compound, space group, system, theory, remark, result
Ir2PdGa3, P4/mmm, -, DFT (PBEsol), -, density of states within about 0.2 eV of the Fermi energy 0.255 states/eV per atom; polycrystalline shear modulus in the Voigt-Reuss-Hill approximation 61.40 GPa; isotropic Young's modulus in the Voigt–Reuss–Hill (VRH) scheme 167.7 GPa; single-crystal elastic constant C11 357.9 GPa; single-crystal elastic constant C12 106.6 GPa; single-crystal elastic constant C13 176.3 GPa
Al-La compound AlLa, "Pm-3m, #221", keeping the MgLa lattice, DFT (PBEsol), -, density of states within about 0.2 eV of the Fermi energy 0.456 states/eV per atom; Fermi-surface average of vF 4.460 10⁵ m/s; ħω_p (directional average) 3.048 eV; directionally averaged resistivity–mean free path product 31.95 10⁻¹⁶ Ω m²
strontium copper phosphide SrCu4P2, "R-3m, #166", -, HSE12s, -, density of states within about 0.2 eV of the Fermi energy 0.088 states/eV per atom
Ag2Zn, I4/mmm, +1.2% biaxial strain in the (100) plane, M11-L, -, density of states within about 0.2 eV of the Fermi energy 0.289 states/eV per atom; Fermi-surface average of vF 11.31 10⁵ m/s
AlB2-type ScB2, "P6/mmm, #191", -, DFT (r2SCAN), -, density of states within about 0.2 eV of the Fermi energy 0.281 states/eV per atom; Fermi-surface average of vF 6.316 10⁵ m/s
Ba-Mg-Au compound BaMg2Au, "Cmcm, #63", -, r2SCAN+SOC, doubtful, density of states within about 0.2 eV of the Fermi energy 0.485 states/eV per atom
lanthanum gold silicide La2AuSi, "Pmmm, #47", -, optB88-vdW, -, density of states within about 0.2 eV of the Fermi energy 0.733 states/eV per atom; Fermi-surface average of vF 3.561 10⁵ m/s
Ti-Pd-Au compound TiPdAu, "I4mm, #107", -1% biaxial strain parallel to (110), DFT (PBEsol), -, density of states within about 0.2 eV of the Fermi energy 0.504 states/eV per atom; Fermi-surface average of vF 3.710 10⁵ m/s; E_strain 3.943 meV atom⁻¹; half-trace of the in-plane stress tensor (compression negative) -4.197 GPa
Pd-In-Ga-Al compound Pd4InGaAl4, "C2/m, #12", under uniaxial strain of -3% in the [001] direction, optB86b-vdW, -, density of states within about 0.2 eV of the Fermi energy 0.258 states/eV per atom
V-In compound V2In, "I4/mmm, #139", under uniaxial strain of +3% in the [001] direction, HISS, -, density of states within about 0.2 eV of the Fermi energy 0.386 states/eV per atom; Fermi-surface average of vF 6.225 10⁵ m/s; E_strain 6.981 meV atom⁻¹; σ_uniaxial (tensile > 0) 4.644 GPa
Au2Sb, Fm-3m, -, DFT (r2SCAN), -, density of states within about 0.2 eV of the Fermi energy 0.339 states/eV per atom; Fermi-surface average of vF 8.998 10⁵ m/s
La-Ti-Pd-Au compound LaTi2PdAu, "I4mm, #107", keeping the LaTi2PdRh lattice, DFT-LDA, -, density of states within about 0.2 eV of the Fermi energy 1.255 states/eV per atom
Ta-V-Sn compound TaVSn, "Imma, #74", keeping the TaVGa lattice, r2SCAN+SOC, -, density of states within about 0.2 eV of the Fermi energy 0.631 states/eV per atom
strontium zinc gallium silicide SrZn2GaSi, "I4mm, #107", under uniaxial strain of +2.4% in the [100] direction, optB86b-vdW, -, density of states within about 0.2 eV of the Fermi energy 0.262 states/eV per atom
SnCSi, Imm2, +1.2% biaxial strain in the (001) plane, DFT-LDA, -, density of states within about 0.2 eV of the Fermi energy 0.175 states/eV per atom; E_strain 2.797 meV atom⁻¹; half-trace of the in-plane stress tensor (compression negative) 2.173 GPa
Y-Pt-Cu compound Y2Pt3Cu, "R-3m, #166", keeping the Y2Ru3Cu lattice, hybrid DFT (HSE06), -, density of states within about 0.2 eV of the Fermi energy 0.473 states/eV per atom
half-Heusler MgAuSn, -, -, DFT (PBEsol), -, density of states within about 0.2 eV of the Fermi energy 0.343 states/eV per atom; Fermi-surface average of vF 10.01 10⁵ m/s; ħω_p (directional average) 6.613 eV; directionally averaged resistivity–mean free path product 12.10 10⁻¹⁶ Ω m²
Sc-Nb-Zn compound Sc2NbZn, "P4/mmm, #123", -, DFT (PBEsol), -, density of states within about 0.2 eV of the Fermi energy 0.890 states/eV per atom; Fermi-surface average of vF 2.933 10⁵ m/s; polycrystalline shear modulus in the Voigt-Reuss-Hill approximation 40.14 GPa; isotropic Young's modulus in the Voigt–Reuss–Hill (VRH) scheme 105.1 GPa; single-crystal elastic constant C11 135.7 GPa; single-crystal elastic constant C12 54.92 GPa
TaTi2Ru, P4/mmm, on the lattice of ZrTi2Ru, WC+SOC, -, density of states within about 0.2 eV of the Fermi energy 0.936 states/eV per atom; Fermi-surface average of vF 3.251 10⁵ m/s
Mo2CSi, "Imm2, #44", -, vdW-DF2, "doubtful: the cells may differ in a second way, such as a distortion that only some of them made, so their differences needn't come from the stated change", density of states within about 0.2 eV of the Fermi energy 0.629 states/eV per atom; Fermi-surface average of vF 3.572 10⁵ m/s
CsCl-type PdIn, -, +1% biaxial strain parallel to (111), TM, -, density of states within about 0.2 eV of the Fermi energy 0.329 states/eV per atom; Fermi-surface average of vF 10.47 10⁵ m/s; E_strain 2.145 meV atom⁻¹; half-trace of the in-plane stress tensor (compression negative) 2.212 GPa
WTa2S5Te, P3m1, -, HSE06+D3(BJ), -, density of states within about 0.2 eV of the Fermi energy 0.616 states/eV per atom
Rh-Zn-Cu compound RhZnCu4, "F-43m, #216", -, optB86b-vdW, -, density of states within about 0.2 eV of the Fermi energy 0.476 states/eV per atom
titanium copper gallium nitride Ti4CuGaN2, "P-6m2, #187", -, rev-vdW-DF2, -, density of states within about 0.2 eV of the Fermi energy 0.607 states/eV per atom
CaAg3B, P-6m2, -, r2SCAN+SOC, -, density of states within about 0.2 eV of the Fermi energy 0.371 states/eV per atom
hafnium zirconium molybdenum nitride HfZrMoN2, "R3m, #160", -, DFT-LDA, -, density of states within about 0.2 eV of the Fermi energy 0.448 states/eV per atom
Ti-Ta-W-Ag compound TiTaWAg, "P4mm, #99", -, vdW-DF2, -, density of states within about 0.2 eV of the Fermi energy 1.113 states/eV per atom; Fermi-surface average of vF 3.011 10⁵ m/s; ħω_p (directional average) 4.290 eV; basal-plane Drude plasma energy ħω_p 4.003 eV; ωp ∥ c 4.811 eV; directionally averaged resistivity–mean free path product 9.476 10⁻¹⁶ Ω m²
Rh-Zn-Al compound Rh4Zn3Al, "I4/mmm, #139", -, hybrid DFT (HSE06), -, density of states within about 0.2 eV of the Fermi energy 0.324 states/eV per atom; polycrystalline shear modulus in the Voigt-Reuss-Hill approximation 94.31 GPa; isotropic Young's modulus in the Voigt–Reuss–Hill (VRH) scheme 243.6 GPa; single-crystal elastic constant C11 334.6 GPa; single-crystal elastic constant C12 106.5 GPa; single-crystal elastic constant C13 144.5 GPa
Ru-Rh-Cd-Sn compound RuRhCdSn, "F-43m, #216", keeping the RuRhZnSn lattice, SOGGA11, -, density of states within about 0.2 eV of the Fermi energy 0.330 states/eV per atom; Fermi-surface average of vF 6.939 10⁵ m/s
Y-Ag compound YAg2, "I4/mmm, #139", -, DFT (r2SCAN), -, density of states within about 0.2 eV of the Fermi energy 0.379 states/eV per atom; Fermi-surface average of vF 6.097 10⁵ m/s; ħω_p (directional average) 4.577 eV; basal-plane Drude plasma energy ħω_p 4.724 eV; ωp ∥ c 4.268 eV; directionally averaged resistivity–mean free path product 16.54 10⁻¹⁶ Ω m²
Sn2WS5Se, "P3m1, #156", -, DFT (r2SCAN), -, density of states within about 0.2 eV of the Fermi energy 0.201 states/eV per atom
Ti-Ni-Ga compound TiNiGa, "P-62m, #189", +1% biaxial strain parallel to (10-10), DFT (PBEsol), -, density of states within about 0.2 eV of the Fermi energy 0.653 states/eV per atom; E_strain 2.326 meV atom⁻¹; half-trace of the in-plane stress tensor (compression negative) 2.596 GPa